DFT results

compound; symmetry; system; functional; remark; result
Rh1 Si1; Pnma; chlorine displaced off-center from the rhodium lattice site; RPBE + defect scattering theory; "not checked against measurements; only the initial slope, as a whole at.% may add far less; may not be converged with the cell's size; may depend on the cell's size"; direction-averaged residual resistivity per atomic percent in the dilute limit 246 μΩ cm per at.%
alpha-quartz SiO₂; P3₂21; Asᵢ defect; HSE06 hybrid DFT; "a lower state may be missing; the host's gap may be too narrow; this method missed its lab check"; "transition level ε(2-/3-) measured from the VBM 7.17 eV; transition level ε(2-/3-) measured down from the CBM 0.66 eV"